Calculated properties

Pb3CdSn2Te4Se2 (Cmmm) | WC (remark: doubtful: it includes the strain energy of another functional's geometry) | energy of mixing from Pb3CdSn2Te6 and Pb3CdSn2Se6 in the Cmmm structure 29.00 meV/atom